Simulation summary

W-O bond breaking by H3PO4(aq) in WO3 modeled as a WO2(OH)-OWO2OH cluster, 2 additional explicit water molecules, 1 M etchant, pathway in which the metal first binds the incoming group by ωB97M-V/SMD//B3LYP-D4 (remark: this method missed its lab check; includes the metal's uptake of water; the metal may hold too few waters; forms with a further bridge, which can be much lower, were left out) => electronic energy of the reactant complex relative to the separated reactants -99.3 kJ/mol, electronic energy of the first transition state relative to the separated reactants (W-O forms) -98.9 kJ/mol, electronic energy of the intermediate relative to the separated reactants (with the bond whole and a new group other than water on the metal) -118.8 kJ/mol, electronic energy of the second transition state relative to the separated reactants (W-O breaks) -73.3 kJ/mol, electronic energy of the product complex relative to the separated reactants -90.4 kJ/mol
the aqueous equilibrium [TiO(H2O)5]²⁺ + C2H4O3 ⇌ [Ti(C2H3O3)(OH)(H2O)4]²⁺ + H2O, ligand, in any protonation state: glycolate by ωB97M-V/SMD//B3LYP-D4 with 12 explicit outer waters (remark: not checked against measurements, and ωB97M-V/SMD's mean absolute error on binding constants is 2.5 log units) => log10 of the equilibrium constant at 25 °C 1.6, standard Gibbs energy of reaction at 25 °C -9.4 kJ/mol
clean (-111) face of HfO2 in the monoclinic phase, N atom (bonded to 3 F, and to Hf of the surface) of intact adsorbed NF3, surface coverage 0.76 nm⁻² by r2SCAN+rVV10 (remark: at best metastable, as a reacted form is lower) => shortest bond length N-F 1.36 Å, longest bond length N-F 1.37 Å, bond length N-Hf (to the surface) 2.59 Å, height above the adsorbate-free surface's top heavy atom 1.4 Å
bare AlN(10-10), ordered monolayer of the amine C18H39N (R-NH2 → RNH2*, R = octadecyl), 4.32 molecules per nm², 2 per cell by rev-vdW-DF2 (remark: this kind of calculation missed its lab check; protons moved, so the layer isn't quite the equation's product) => monolayer thickness (from the uncoated surface's top atom to the molecules', not counting H) 18.6 Å
2H-MoSe2 [P63/mmc], Pt on Mo's site, in the growth that favours it most, with chemical potentials relative to the elements of -0.2 eV for Pt and -1.14 eV for Mo by r2SCAN+rVV10 with HSE06 band edges (remark: not checked against measurements) => formation energy with Fermi level at valence band top (charge +2) 2.98 eV, formation energy with Fermi level at valence band top (charge +1) 2.73 eV, formation energy with Fermi level at valence band top (charge 0) 3.02 eV, formation energy with Fermi level at valence band top (charge -1) 3.72 eV, formation energy with Fermi level at valence band top (charge -2) 4.96 eV, formation energy with Fermi level in mid gap 3.02 eV
substitutional Sc on the Ta site 0.6 Å below the N-terminated ε-TaN(10-11) surface by rev-vdW-DF2 (remark: this method missed its lab check on pure metals) => substitution energy (Sc taken from solid Sc, Ta returned to solid Ta) -1.94 eV, segregation energy (from the like site 3.7 Å deep, negative if this site is favored) -0.69 eV
alpha-quartz silicon dioxide [P3221], gallium–tin complex (Ga_Si–Sn_Si), charge 0, spin 1/2, about C1 symmetry, nucleus: O with 1 Ga at 1.98 Å and 1 Sn at 2.00 Å, with the most spin by PBEsol on HSE06 geometries => isotropic ¹⁷O hyperfine coupling a -15.8 MHz, axial ¹⁷O hyperfine coupling b (A∥ = a + 2b) -88.4 MHz, quadrupole coupling eQVzz/h of ¹⁷O -6.98 MHz, net spin on the atom (in its Voronoi cell) 0.617 electrons
zinc-blende GaP [F-43m], Tc on Ga's site, charge -1, spin 1/2, about C3v symmetry, nucleus: Ga with 4 P at 2.34 to 2.36 Å, 3.79 Å from the atom with the most spin, mean of 3 alike by HSE06 (remark: rough, as it's sensitive to the k-mesh; the isotropic part lacks core polarization) => principal ⁶⁹Ga hyperfine value (smallest in size) -24.3 MHz, principal ⁶⁹Ga hyperfine value (middle in size) -26.3 MHz, principal ⁶⁹Ga hyperfine value (largest in size) -30.5 MHz
protolytic ligand substitution of MoBr4(g) with CH3CH(CH3)OH(g) that produces Mo(CH3CH(CH3)O)Br3(g) and releases HBr(g) by PBE0-D3(BJ)//ωB97X-D3(BJ) (remark: the same calculation in ωB97M-V missed its lab check on transition metals' reaction enthalpies) => reaction enthalpy at 298 K 14.3 kJ/mol
amorphous In-Zn oxide (In:Zn = 1:2), O atom (bonded to 2 In and 2 Zn; 2.94 Å from the defect) at an O vacancy (charge +2; the missing O was bonded to 2 In and 2 Zn; nearest metals Zn at 2.2 Å, In at 2.5 Å, Zn at 2.6 Å, In at 2.6 Å and Zn at 3.3 Å) by r2SCAN (remark: not checked against measurements; a learned potential made the glass; without the cell's charged background, about 0.2 eV higher per unit of positive charge; with the core hole its sign may differ) => initial-state O 1s binding-energy shift (relative to its element's mean in the defect-free film) 0.30 eV, initial-state O 1s binding-energy shift (relative to the same atom without the defect) 0.44 eV
corundum (aluminum oxide), yttrium–vacancy complex (Y_Al–V_O), overall spin moment 1 μB when the defect charge is +3, 0 μB when it is +2 by HSE06 (remark: from an extrapolated curve; such barriers missed their lab check, and real ones can be far lower) => Marcus capture barrier (hole capture at charge +2) 0.24 eV
low-k organosilicate glass (SiCOH) with a 1:3 CH3:Si ratio (Si30C10O55H30 supercell), reaction Si-CH3 + CH3OH → Si-OCH3 + CH4 of one molecule with one Si-CH3 bond, at one 1.83 Å bond picked as typical, with the attacked Si bonded to O at 1.61, O at 1.62, O at 1.64 and C at 1.83 Å, and the leaving C to 3 H and 1 Si at angles of 110°, 111° and 112° to the bond, in the product by r2SCAN+rVV10 (remark: the glass is a bond-switching model) => Bader charge of the attacked Si 3.26 e, Bader charge of the molecule's O -1.39 e
the gas-phase protolysis Al(CH3CH(CH3)O)(CH3)Cl + HCl → Al(CH3CH(CH3)O)Cl2 + CH4 by ωB97M-V//ωB97X-D3(BJ) (remark: this method missed its lab check on activation energies) => activation enthalpy at 298 K (from separated reactants, singlet path) 17.4 kJ/mol
Pd adatom on freestanding monolayer 1T-PtS2 by r2SCAN+rVV10 (remark: such values missed their lab check) => transition level above valence band (+1/0) 0.29 eV, transition level below conduction band (+1/0) 1.78 eV, transition level relative to the vacuum level (+1/0) -6.39 eV, transition level above valence band (0/-1) 2.14 eV, transition level below conduction band (0/-1) -0.07 eV, transition level relative to the vacuum level (0/-1) -4.54 eV
gaseous In(NHMe)3, name: tris(methylamido)indium by binary-encounter-Bethe (BEB) theory on G0W0 levels//ωB97X-D3(BJ) (remark: not checked against measurements) => total electron-impact ionization cross section at 70 eV 22.2 Å², total electron-impact ionization cross section at 100 eV 21.7 Å², total electron-impact ionization cross section at 200 eV 17.5 Å², total electron-impact ionization cross section at 500 eV 10.5 Å², total electron-impact ionization cross section at 1000 eV 6.40 Å²
N vacancy close to the GaN(1-100)/SiO2 interface, 0.5 Å into the GaN from interface 1, at a site bonded to 3 Ga + 1 Si, Fermi level at the VBM of GaN, against N2 molecules by HISS (remark: one site in one model; not checked against measurements) => formation energy (charge -1) 7.73 eV, formation energy (charge -2) 12.38 eV, formation energy (charge -3) 17.68 eV
AlP (F-43m) with Be on 3.12% of the Al sites (7.6×10²⁰ cm⁻³), periodic array of neutral dopants, at the undoped r2SCAN lattice, no spin-orbit coupling by HSE06 on r2SCAN geometries (remark: not checked against measurements) => dopant scattering potential for holes (rms matrix element times cell volume, between states 0.57 Å⁻¹ apart and 0.15 eV from the band edge) 31 eV Å³
Si0.5Ge0.5(100)(2×1) with two H per dimer (one on each atom), etch step (*Ge)(*Si)(*SiH)GeF + HF(g) + H2O(g) → (*Ge)(*Si)GeF2 + *SiH2 + H2O(g) (HF breaking the Ge-Si dimer bond, with H2O as the proton's relay), at the Ge initially bonded to F (1.77 Å), Si (2.40 Å), Si (2.46 Å) and Ge (2.44 Å), breaking its 2.46 Å bond, 1.22 nm² cell by HSE06-D3(BJ)//r2SCAN+rVV10 (remark: r2SCAN+rVV10 missed its lab check on barriers; one random arrangement of the alloy) => activation barrier (from the adsorbed state) 1.54 eV, transition-state energy (relative to the separated reactants) 0.65 eV, reverse barrier (from the adsorbed products) 1.52 eV
F-covered Ru(10-10) (1.1 F atoms per nm² on the terrace), etch step *RuO2F + *F → RuO2F2(g) (the Ru is an adatom, and takes F from the terrace), 0.92 nm² surface cell by r2SCAN+rVV10 (remark: r2SCAN+rVV10's magnetism here may be an artefact; the initial surface has a lower form) => zero-point correction to the activation barrier -0.01 eV, zero-point correction to the reaction energy (to the separated products) 0.00 eV
bilayer of GaSe-type Ga2SSe (S-Ga-Ga-Se from the bottom) on GaS in AbbA CbbC stacking, bottom-up stacking notation, uppercase anions, strained into a commensurate 1×1 cell by optB86b-vdW (remark: not checked against measurements) => electrostatic potential step (vacuum above minus below) 249.2 mV, interlayer shear mode of rigid layers 16.3 cm-1, interlayer breathing mode of rigid layers 27.7 cm-1
vapor-phase reaction of the acetylacetonate complex Cu(acac) with SiH4 yielding CuH(SiH3)(acac), acac: acetylacetonate by ωB97X-D3(BJ) (remark: a species has a lower, rearranged form; a species is a high-lying triplet, not what would really form) => Si-H distance (broken bond, in the product) 3.34 Å, Si-H Mayer bond order (broken bond, in the product) 0.00, Cu-Si distance (new bond in the product) 2.71 Å, Cu-Si Mayer bond order (new bond in the product) 0.30, Cu-H distance (new bond in the product) 1.51 Å, Cu-H Mayer bond order (new bond in the product) 0.90
aqueous W-O scission with the HF/H3O⁺ pair as the etchant (WO2(OH)-OWO2OH cluster for WO3), reactants plus 3 explicit H2O, preformed etchant complex conc. 1 M, incoming group attaches to the metal first by ωB97M-V/C-PCM//B3LYP-D4 (remark: this method missed its lab check; rough, as its top isn't a saddle; the metal has fewer neighbors than in many solids, so may react far more easily than its film; the metal may hold too few waters; ωB97M-V's barriers on metals are below measured ones; forms with a further bridge, which can be much lower, were left out) => Gibbs energy barrier at 25 °C (largest rise from the reactants or any minimum reached first) 72.3 kJ/mol, log10 of the Eyring rate per bond in s⁻¹ (25 °C, 1 mol/L of preassociated etchant) 0.1
gaseous GaO2, name: gallium dioxide by G0W0@ωB97X-D3(BJ)//ωB97X-D3(BJ) (remark: not checked against measurements) => binding energy of occupied level 1 (counted from the highest, with levels of like energy grouped) 10.6 eV, binding energy of occupied level 2 (counted from the highest, with levels of like energy grouped) 10.8 eV, binding energy of occupied level 3 (counted from the highest, with levels of like energy grouped) 12.5 eV, binding energy of occupied level 4 (counted from the highest, with levels of like energy grouped) 13.3 eV, binding energy of occupied level 5 (counted from the highest, with levels of like energy grouped) 14.1 eV, binding energy of occupied level 6 (counted from the highest, with levels of like energy grouped) 15.2 eV
gas-phase dissociation MnCp(CO)2(N2) → MnCp(CO)2 + N2 by B2GP-PLYP-D3(BJ)//ωB97X-D3(BJ) (remark: not checked against measurements; the double hybrid and the other functionals disagree; a ground state's spin is unsure; spin-contaminated) => bond dissociation energy at 0 K 1.88 eV
gas-phase addition reaction of WO2Cl2 with HBr giving WO(OH)BrCl2 by CCSD(T)//ωB97X-D3(BJ) (remark: not checked against measurements; part of the path wasn't followed, so the barrier may be higher; its basis overbinds saddles with such heavy atoms, so the barrier is probably too low) => activation enthalpy at 298 K (from separated reactants, singlet path) 37.4 kJ/mol
Ga-Zn-O in the amorphous phase (Ga:Zn at. ratio 1:1), 36 Ga atoms, sample 5, generated by quenching, no defect introduced by LAK on r2SCAN geometries (remark: such values missed their lab check; a learned potential made the glass) => mean size of the quadrupole coupling C_Q of ⁷¹Ga (over all) 16.0 MHz, mean size of the quadrupole coupling C_Q of ⁷¹Ga (over the 32 bonded to 4 O) 16.0 MHz, mean size of the quadrupole coupling C_Q of ⁷¹Ga (over the 4 bonded to 5 O) 15.5 MHz
amorphous In-Ga-Zn oxide (In:Ga:Zn = 1:1:2), In atom (with a share of the trapped electrons; neighbours O at 2.07, 2.20, 2.23, 2.35 and 2.40 Å; nearest metal Zn at 3.02 Å; 1.93 Å from the defect) at an O vacancy (charge 0; the missing O was bonded to 2 In, 1 Ga and 1 Zn; nearest metals Ga at 1.6 Å, In at 1.9 Å, Zn at 2.3 Å, In at 2.7 Å and Ga at 3.0 Å) by HSE06 ΔSCF on r2SCAN geometries (remark: not checked against measurements; a learned potential made the glass; includes a lasting rearrangement of the glass) => core-level In 3d binding-energy shift (relative to its element's mean in the defect-free film) -0.35 eV
bare TiC(100), ordered monolayer of the thiol C12H26S (R-SH → RS* + ½ H2, R = dodecyl), 5.36 molecules per nm², 1 per cell by BEEF-vdW on rev-vdW-DF2 geometries (remark: this kind of calculation missed its lab check; such changes were mostly too negative) => change in work function on coating -2.00 eV
amorphous In-Ga-Zn oxide (In:Ga:Zn = 1:2:1), H atom (neighbours Zn at 1.71 Å (which has 3 O), In at 1.98 Å (4 O); nearest O at 2.72 and 2.80 Å) at an O vacancy holding one H (charge 0; as H on metal; the missing O was bonded to 1 In, 1 Ga and 1 Zn; nearest metals Zn at 1.7 Å, Ga at 2.0 Å, In at 2.6 Å, Ga at 3.1 Å and Ga at 3.3 Å) by r2SCAN (remark: not checked against measurements; a learned potential made the glass; it may ionize in a larger cell; this form is never the stable one in HSE06) => isotropic ¹H hyperfine coupling 93 MHz, principal ¹H hyperfine value (smallest in size) 85.0 MHz, principal ¹H hyperfine value (middle in size) 86.0 MHz, principal ¹H hyperfine value (largest in size) 107 MHz
β-Si3N4 (0001) with 6.0 NH2 and 6.0 NH per square nanometre, in which 4.0 NH2 per square nanometre have been exchanged for F, one impact of a neutral 25 eV Ar atom, incident along the normal, aimed at a point 0.1 Å from the highest Si atom, on a line that passes 0.54 Å from H 0.8 Å above the top and 0.95 Å from N at the top, slab at 0 K by r2SCAN molecular dynamics (remark: one trajectory, not a mean) => greatest depth of the Ar (below the host's highest atom, negative above it) 0.14 Å, closest approach of the projectile to any F atom 2.24 Å, closest approach of the projectile to any H atom 1.48 Å, closest approach of the projectile to any N atom 1.94 Å, closest approach of the projectile to any Si atom 1.89 Å
W(110) (clean surface), C atom (bonded to 3 H and Al, and to W of the surface) of intact adsorbed AlMe2Cl, surface coverage 0.88 nm⁻² by RPBE ΔSCF on r2SCAN+rVV10 geometries (remark: not checked against measurements; at best metastable, as a reacted form is lower) => core-level C 1s binding-energy shift (relative to C bonded to 3 H and Al in gaseous AlMe2Cl, after adding the adsorbate-free surface's work function) -1.79 eV
substrate-free Hf0.5Zr0.5O2 film 4 cation layers thick, cut parallel to the (110) plane of the non-polar Pbcn crystal, orientation given in the axes of a 5.0 × 5.7 × 5.2 Å cell, Hf planes alternating with Zr planes, 2 H2O per surface, in-plane cell area 39 Å² by one-shot HSE06 on r2SCAN+rVV10 orbitals and geometries (remark: not checked against measurements; sensitive to the arrangement of H) => change in ionisation energy from the bare film (from the bulk band edge, mean of both faces) 0.49 eV